DFT results

[r2SCAN+U] sodium plutonium molybdenum oxide (NaPuMo₂O₈) [I4̄, #82]: electrons per atom (filled shells, O 2p) = 4.8, band centre from the valence band top (filled shells, O 2p) = -4.35 eV
[r2SCAN] K₂Th(AsO₄)₂ [P2₁/c, #14]: bulk over shear modulus = 1.63, longitudinal sound speed = 4.26 km/s, transverse sound speed = 2.47 km/s, mean sound speed = 2.74 km/s, Debye temperature = 330 K, minimum lattice thermal conductivity = 0.83 W/(m K)